Calculations on the point defect Er(Bi) in rhombohedral bismuth(III) selenide in R-3m with hybrid DFT (HSE06) yield a d_min(Er–Se), q = 0 of 2.85 Å and a magnitude of the Er displacement from its lattice site for defect charge 0 of 0.15 Å.
With DFT (PBEsol), we obtain for Ru at the Σ3 symmetric tilt boundary with (112) boundary plane and [1-10] tilt axis in fcc Ir (area per solute atom of 0.72 nm²) (remark: the same calculation in r2SCAN missed its lab check) a solute binding energy at the most stable site relative to a substitutional site in bulk Ir, negative if bound of 0.01 eV.
Calculations on MgZnO2:Hf (space group Pmc2₁) with Hf substituting 6.25% of Mg, [Hf_Mg] = 1.3×10²¹ cm⁻³ (neutral dopants arranged periodically in an ordered alloy, fixed undoped r2SCAN cell, without spin-orbit interaction) with TASK on r²SCAN geometries (remark: not checked against measurements) yield a M_rms·V_cell for dopant scattering of electrons (q = 0.74 Å⁻¹, states 1.26 eV from E_c) of 75 eV Å³.
Calculations on MoP(ads) on β-Mo2N(001) (Mo/N-term.) with optB88-vdW//rev-vdW-DF2 (remark: the same calculation in rev-vdW-DF2 missed its lab check) yield a formation energy referenced to solid Mo and gas-phase PH3 and H2 of -0.51 eV.
Calculations on germanium (space group Fd-3m) substitutionally doped with vanadium to 3.4×10²⁰ atoms/cm³ (0.781 atomic percent) (regularly spaced neutral dopants, constrained to the pristine r2SCAN cell, no SO coupling, CBM assigned to the L point) with DFT (r2SCAN) (remark: not checked against measurements) yield a Fermi level position below the VBM in a rigid-band model of the undoped host with the same number of holes of 0.214 eV and a DOS at the Fermi level in the rigid-band approximation (undoped host, same hole density) of 2.6e+21 per eV per cm³.
Calculations on the recoil ejection of Hf(NH2) from the surface of aminated m-HfO2(001) surface, with 3.8 nm⁻² bridging NH2 and 3.8 nm⁻² bridging OH (whole-group outward normal kick of Hf(NH2) (shared ligands counted), surface bonds 5 Hf-O + 1 N-Hf, Hf depth 2.15 Å below the highest atom, 1.06 nm² cell at 0 K) with r²SCAN molecular dynamics (remark: not checked against measurements) yield an estimated residual outward kinetic energy of HfO(NH2)(OH) after escape, for a recoil energy of 15.46 eV of 1.59 eV, an estimated residual outward kinetic energy of HfO(NH2)(OH) after escape, for a recoil energy of 17.29 eV of 4.00 eV and an estimated residual outward kinetic energy of HfO(NH2)(OH) after escape, for a recoil energy of 28.81 eV of 14.85 eV.
With HSE06 at r²SCAN's lattice, we obtain for H(i)–Vac(Sc) in cubic scandia (charge 0, C1 symmetry, local vibrational mode: the 3rd highest of 4, mainly a stretch of O-O) (remark: its lab check passed, but had no case like this) a ν_harm of 923 cm-1.
Calculations on C(O)–C(Al) in corundum (aluminum oxide) (charge 0, C1 symmetry, atom: the other of the defect's two C, with 1 C and 2 O as neighbours) with DFT (r2SCAN) yield an Einstein wavenumber ν̃_E in the stiffest direction with the remaining atoms held fixed of 1265 cm-1, a single-atom vibrational frequency along the axis of intermediate stiffness with all other atoms frozen of 935 cm-1 and a lowest principal Einstein frequency of the atom with the rest of the lattice held fixed of 676 cm-1.
Calculations on a surface O atom (bonded to H and 2 Zn; accepting an H bond from O; 0.2 Å above the adsorbate-free surface's top heavy atom) beside intact adsorbed SiHCl3 on hydroxylated (0001) slab of wurtzite ZnO (bridging OH: 5.6 nm⁻²) (at a coverage of 0.92/nm²) with r²SCAN+rVV10 (remark: the slab has an unscreened polarization field; at best metastable, as a reacted form is lower; a bond of the surface opens) yield a bond distance R(O–H) of 0.96 Å, a length of the shortest oxygen–zinc bond of 2.07 Å, a max. O-Zn bond distance of 2.13 Å and a length of the hydrogen bond accepted from oxygen, measured between H and the acceptor of 1.59 Å.
With PBE0-D3(BJ)/SMD//B3LYP-D4 with 12 explicit outer waters, we obtain for the [TiCl(OH)3(H2O)2]/[TiCl(OH)3(H2O)2]⁻ couple in aqueous solution (remark: the method's mean absolute error on like measurements is 0.19 V) a standard reduction potential vs. SHE of -0.38 V.
With transition-state theory with Eckart tunneling on ωB97M-V//ωB97X-D3(BJ), we obtain for the gas-phase addition WOF4 + SiCl(CH3)3 → W(Si(CH3)3(O))ClF4 (remark: not checked against measurements; may be far slower at low pressure) a log10 k at 100 °C (high-pressure limit, k in cm³ molecule⁻¹ s⁻¹) of -27.1, a log10 k at 200 °C (high-pressure limit, k in cm³ molecule⁻¹ s⁻¹) of -24.6, a log10 k at 300 °C (high-pressure limit, k in cm³ molecule⁻¹ s⁻¹) of -23.0 and a log10 k at 400 °C (high-pressure limit, k in cm³ molecule⁻¹ s⁻¹) of -21.8.
With hybrid DFT (HSE06), we obtain for a C vacancy near the interface of SiO2 on the (11-20) face of 4H-SiC (4H-SiC region, 0.7 Å from interface no. 1, 4 Si in the site's first coordination shell) (remark: one site in one model; shallow levels aren't counted; the defect moves or rebonds away from this site; includes a wider rearrangement of the stack) a lowest-formation-energy charge state with the Fermi level at the valence band edge of 4H-SiC of 2 e and an equilibrium defect charge with E_F aligned to the bottom of the conduction band of 4H-SiC of -2 e.
Calculations on a bilayer of GaSe-type GaInS2 (S-In-Ga-S from the bottom) on ZrS2 sliding from AbC AccA to AbC BaaB stacking (stacking listed bottom to top, anions in uppercase, layers strained to a common in-plane lattice constant) with rev-vdW-DF2 (remark: not checked against measurements; this method probably binds layers somewhat too strongly) yield an interlayer binding energy (in AbC AccA stacking) of 17.49 meV/Å², a sliding barrier per unit cell out of AbC AccA stacking of 20.55 meV per unit cell, a ΔE_slide/A out of AbC AccA stacking of 1.738 meV/Å² and an activation energy for interlayer sliding from AbC BaaB stacking of 6.52 meV per unit cell.
With rev-vdW-DF2, we obtain for *SiH3OCH(CH3)2 → *SiH2OCH(CH3)2 + *H on the Si/Ti-terminated Ti5Si3(0001) facet (remark: the saddle has no imaginary mode on a rigid slab; the program warned about an electronic state; the barrier may be too low, as DFT didn't follow the whole path; it probably has a faster way to split; the saddle is mainly another motion than the bond's breaking) a Si–H distance in the transition state, breaking bond of 2.21 Å, a total net Bader charge of the adsorbed species in the TS geometry of -1.21 e and a ZPE correction to E_a,fwd of -0.05 eV.
With rev-vdW-DF2, we obtain for the band of the C-H stretch of CH2 bonded to C and Ru (the higher in wavenumber of 2 such; one mode per cell) at the reacting site after the step Pt(MeCp)Me3 → C9H15Pt* + H* (Pt(MeCp)Me3 dissociates at a C-H bond of the ring's methyl) on Ru(0001), with a quarter layer of O in hcp hollows (2×2) (1.0 nm² cell) (remark: the product may have lower forms) an average length of the stretching bonds of 1.103 Å.
Calculations on the etch step (*NH)(*O)SiF2 + HF(g) + HF(g) → (*NH)SiF3 + *OH + HF(g) (HF breaking the Si-O back bond, with a second HF as the proton's relay; once the site has reacted with 1 HF) on amorphous Si2N2O with 1.7 NH2, 3.4 OH and 3.4 NH per nm² (at the Si that starts bonded to F at 1.58, F at 1.60, O at 1.62 and N at 1.68 Å, whose 1.62 Å bond breaks, 1.18 nm² cell) with RPBE//r²SCAN+rVV10 (remark: not checked against measurements; its edge-sharing tetrahedra may be unusually reactive; one patch of a glass that a learned potential made; one site of one small amorphous model; the surface is metastable, as it has a lower form) yield a reaction energy ΔE_r (free reactants → free products) of -0.23 eV and an adsorbed product complex energy with respect to the isolated reactants of -0.51 eV.
Calculations on an O atom (bonded to 4 In and 1 Zn; to 3 In and 1 Zn without the defect; 3.93 Å from the defect) at interstitial H (charge -1; as a hydroxyl; nearest metals In at 2.6 Å, In at 2.8 Å, In at 2.8 Å, In at 2.8 Å and In at 3.2 Å) in amorphous In-Zn oxide (In:Zn = 2:1) with HSE06 on r²SCAN geometries (remark: such values missed their lab check; a learned potential made the glass; it may ionize in a larger cell; metals trap two of the electrons, and in HSE06 such forms are almost never as stable as charge +1; includes a lasting rearrangement of the glass) yield a nuclear quadrupole coupling constant C_Q of ¹⁷O of 2.17 MHz.
Calculations on the reaction H(g) + SiH3* → SiH2* + H2(g) (abstraction by a radical) at a surface C atom on diamond (110) (H-terminated apart from the reacting site) (C-H at a neighbouring site, 1.07 nm² periodic surface cell) with HSE06-D3(BJ)//r²SCAN+rVV10 (remark: not checked against measurements) yield an E_ads of the unreacted molecule (negative = bound) of 0.00 eV, a net reaction energy including product desorption, from separated reactants to separated products of -0.77 eV, a product-complex energy relative to the separated reactants (products adsorbed, not yet desorbed) of -0.84 eV and an energy cost of desorbing the gaseous product from the surface of 0.07 eV.
With r²SCAN with HSE06 band edges, we obtain for a vanadium atom occupying an aluminum lattice site in α-aluminium fluoride (remark: less sure for a partly filled d or f shell; the host's gap may be too narrow; this method missed its lab check) a (+1/0) charge transition level above the VBM of 3.82 eV, a (+1/0) charge transition level below the CBM of 6.70 eV, a (0/-1) charge transition level above the VBM of 7.39 eV and a (0/-1) charge transition level below the CBM of 3.13 eV.
Calculations on Ti on Si's site at the threading edge (a-type) dislocation in SiC in P63mc (4H polytype, Burgers vector 1/3⟨11-20⟩, line along [0001], glide plane (1-100), lowest core structure found, one defect per 10.1 Å of line) with DFT (r2SCAN) (remark: this method missed its lab check in Si; may not be converged with the cell's size; a better reconstructed core would probably bind less) yield a dislocation binding energy for a Fermi level 0.69 eV above the valence band maximum, positive if attractive of 2.56 eV and a dislocation binding energy for a Fermi level 1.38 eV above the valence band maximum, positive if attractive of 2.65 eV.
Calculations on Ge dangling bond back-bonded to two Ge and one O near the HfO2/Ge(001) interface (0.4 Å into the Ge from interface 2, the lower (001) face of Ge against HfO2, total charge 0, reaction: Ge-H + H′2 → Ge-H′ + HH′) with RPBE + transition-state theory with a kT/h prefactor (remark: one path at one site in one model; an end point may not be fully relaxed; more than one step, with one saddle converged; not checked against measurements) yield a log10(k_rev/s⁻¹) with zero-point energy correction at 125 °C of 7.0 and a log10(k_rev/s⁻¹) with zero-point energy correction at 400 °C of 9.7.
With DFT (LDA), we obtain for Hf0.5Zr0.5O2 in space group Pca2₁ (No. 29) (uniform switching with polar-spacer interchange, (011) film, ε_biax = -1%, one quasirandom Hf16Zr16O64 cell) (remark: the same calculation in r2SCAN+rVV10 missed its lab check; real films switch at far lower fields) a theoretical intrinsic coercivity from the steepest slope of the polarization-reversal path, forward of 13.9 MV/cm and an intrinsic coercive field from the maximum slope of the switching path, backward of 13.9 MV/cm.
With hybrid DFT (HSE06), we obtain for an O vacancy (charge +1; the missing O was bonded to 3 Ga; nearest metals Ga at 1.8 Å, Ga at 1.9 Å, Ga at 2.2 Å, Zn at 2.8 Å and Ga at 3.5 Å) in amorphous indium gallium zinc oxide with an atomic ratio of In:Ga:Zn = 1:2:1 (remark: not checked against measurements; a learned potential made the glass) an excess energy over the mean of the next higher and next lower charge states (positive means never the ground state) of 1.09 eV.
With ωB97M-V//ωB97X-D3(BJ), we obtain for the product complex of the gas-phase silylation Ti(N(CH3)2)2Cl2 + Si2H6 → Ti(N(CH3)2)(SiH3)Cl2 + SiH3N(CH3)2 (singlet) (remark: not checked against measurements) an enthalpy relative to the separated reactants at 298 K of 4.4 kJ/mol.
Calculations on a Zn atom (bonded to 4 O; 3.22 Å from the defect) (the lower in coupling of 2 such) at an O vacancy (charge 0; the missing O was bonded to 2 In and 2 Zn; nearest metals In at 1.7 Å, Zn at 2.1 Å, Zn at 2.4 Å, In at 2.6 Å and Zn at 3.2 Å) in amorphous In-Zn oxide (In:Zn = 1:2) with DFT (r2SCAN) (remark: such values missed their lab check; a learned potential made the glass; it may ionize in a larger cell; the sign means little, as η is near 1) yield a QCC C_Q for Zn-67 of -18.7 MHz and a η (EFG) of 0.90.
Calculations on an O atom (bonded to 1 Ga and 2 Zn; 3.56 Å from the defect) at interstitial H (charge -1; as H on metal; nearest metals Zn at 1.6 Å, Ga at 2.1 Å, Ga at 2.4 Å, Zn at 3.0 Å and Zn at 3.1 Å) in amorphous gallium zinc oxide with an atomic Ga:Zn ratio of 1:1 with DFT (r2SCAN) (remark: not checked against measurements; a learned potential made the glass; usually not the lowest form at this charge; without the cell's charged background, about 0.2 eV higher per unit of positive charge; with the core hole its sign may differ) yield an O 1s binding energy shift in the initial-state approximation, relative to the O mean in the pristine film of -0.53 eV and an initial-state contribution to the O 1s binding energy shift, referenced to the same atom with no defect present of -0.19 eV.
With DFT (r2SCAN), we obtain for Mg at the Σ5 (210)[001] symmetric tilt grain boundary in fcc Al (substituting for Al 2.9 Å from the boundary plane, one solute atom per 0.89 nm²) (remark: this method missed its lab check) a ΔE_seg (bulk Al substitutional reference, negative = exothermic segregation) of -0.05 eV.
Calculations on Vac(P)–Mg(Ga) in gallium(III) phosphide (charge -1, spin 1/2, about Cs symmetry, nucleus: P with 4 Ga at 2.36 to 2.41 Å, 2.41 Å from the atom with the most spin) with DD-PBE0 on HSE06 geometries yield a N↑ − N↓ in the atom's Voronoi cell of 0.031 electrons.
With r²SCAN+rVV10, we obtain for one Kr atom in amorphous Al3O3N network (energetically preferred site in one glass model, centered 2.1 Å from the nearest atom of the unperturbed network, closest approach Kr–Al at 2.51 Å, guest at rest) (remark: a learned potential made the glass; bonds of the glass change) a highest harmonic frequency of the guest (host atoms fixed) of 230 cm-1, a 2nd highest harmonic normal-mode frequency of the gas species with the glass network fixed of 180 cm-1 and a guest harm. vib. freq. (3rd highest, glass fixed) of 90 cm-1.
With HSE06-D3(BJ)//r²SCAN+rVV10, we obtain for the reaction SbH3(g) → SbH2* + H* (dissociative adsorption) at the two atoms of one dimer (bare Ge and bare Ge) on otherwise Cl-covered Ge(001) with a (2×1) reconstruction (surface cell area 2.56 nm²) (remark: not checked against measurements) an E_ads of the unreacted molecule (negative = bound) of -1.49 eV and an energy change on going from the separated reactants to the product of -2.32 eV.
Calculations on decomposition of SiH3N(CH3)2* to N(CH3)2* + SiH3* on t-MoSi2(112) with Si termination and a precoverage of 14.5 F/nm² (1.24 nm² surface supercell) with harmonic transition-state theory on r²SCAN+rVV10//rev-vdW-DF2 (remark: the same calculation in rev-vdW-DF2 missed its lab check on clean surfaces' barriers; the layer has a lower arrangement that the search missed; the barrier may be too high, as the path starts above the reactants' lowest state; the surface itself rearranges; the layer rearranges into a higher form than its reference, and a lower one may exist; may include a further rebuilding of the surface; may be too fast, as any rise to the separated fragments isn't counted) yield a log10 of the reactive sticking probability at 300 °C, assuming no blocking by the layer of -25.4.
In experiments on Co (phase not stated), the mean surface energy is 1.95 J/m² (at melting point). With r²SCAN+rVV10 on rescaled PBEsol geometries, we obtain for cobalt(20-21) surface in P63/mmc (unreconstructed stepped surface, (10-11) terraces with closely spaced top two planes, PBEsol minimum-energy edge termination with 8-fold coordinated Co as its least coordinated atom) (remark: not checked against measurements) a surface energy per unit area of 2.84 J m⁻².